DFT results

4H-carborundum (space group P6₃mc), chlorine–scandium complex (Cl_C–Sc_Si), 4H polytype, charge +1, spin 1/2, on the quasi-cubic site of C and the quasi-cubic site of Si, about Cs symmetry, nucleus: Si with 4 C at 1.88 to 1.90 Å, 3.31 Å from the atom with the most spin by DD-PBE0 on HSE06 geometries → atomic spin population (Voronoi partitioning) 0.019 electrons
complex of TaH₃(CH₃O)₂ with AlH₂(CH₃O) formed when TaH₂(CH₃O)₃ and AlH₃ exchange ligands in the gas phase, singlet by PW6B95-D3(BJ)//ωB97X-D3(BJ) (remark: not checked against measurements) → enthalpy at 298 K with respect to the infinitely separated reactants -166.8 kJ/mol
(V_S + H) near the interface of monolayer WS₂ with an overlying amorphous HfO₂ film, 1.5 Å into the monolayer WS2 from interface 1 by HSE06+D3(BJ) (remark: one site in one model; one charge is only metastable; this method missed its lab check) → Fermi level at the -2/-3 charge-state crossover, relative to the monolayer WS₂ VBM 2.85 eV
B diffusion along the coincidence interface of Rh(111) with N-terminated wurtzite AlN(000-1), matched at 4:3 surface cells, rotated by 30°, AlN strained by -0.1% and -0.1% by r2SCAN meta-GGA (remark: this method missed its lab check; an idealized interface) → ΔE for moving the solute from its most stable bulk Rh site to the segregation site (negative = downhill) -0.40 eV
(2×2)-O_fcc/Pt(111) at θ_O = 0.25, O atom (in C9H9O3Ru; bonded to C; O-C 1.17 Å; one of 2 alike) of the adsorbed product of the step Ru(dmbd)(CO)3 → C9H9O3Ru* + H* (Ru(dmbd)(CO)3 dissociates at a C-H bond of one of the diene's methyls; dmbd = 2,3-dimethylbutadiene), coverage 0.94 per nm² by RPBE ΔSCF on r2SCAN+rVV10 geometries (remark: its lab check passed, but had no case like this; the program warned about the relaxation's electronic state; the product may have lower forms) → binding energy of the O 1s photoemission line (zero at the Fermi level, calibrated using one measured line) 530.98 eV
α-quartz SiO2 (space group P3221), Os on Si's site, charge -1, spin 3/2, about C2 symmetry, nucleus: O with 2 Si at 1.60 to 1.62 Å, 4.36 Å from the atom with the most spin, mean of 2 alike by DD-PBE0 on HSE06 geometries → isotropic part of the ¹⁷O hyperfine tensor -0.32 MHz, ¹⁷O dipolar hyperfine coupling T (A∥ = a_iso + 2T) -0.14 MHz, ¹⁷O quadrupole coupling constant -5.08 MHz, atomic spin population (Voronoi partitioning) 0.001 electrons
ordered GeSe₀.₂₅S₀.₇₅ (space group P-1), hafnium-on-germanium substitution (Hf_Ge), an ordered alloy, on the 2i site with 3 S neighbours at a mean 2.44 Å by HSE06 hybrid DFT (remark: a less sure level) → emission FWHM at room temperature for hole capture in charge state +1 0.26 eV
amorphous In-Ga-O with In:Ga = 2:1, In atom (bonded to 6 O; to 5 O without the defect; 2.47 Å from the defect) at interstitial H (charge +1; as a hydroxyl; nearest metals In at 2.5 Å, In at 2.6 Å, In at 2.7 Å, In at 2.7 Å and Ga at 3.2 Å) by r2SCAN meta-GGA (remark: not checked against measurements; a learned potential made the glass; without the cell's charged background, about 0.2 eV higher per unit of positive charge; with the core hole its sign may differ) → initial-state ΔBE(In 1s) vs. the In mean in the defect-free film -0.21 eV, initial-state In 1s core-level binding energy shift relative to the same atom in the defect-free structure -0.12 eV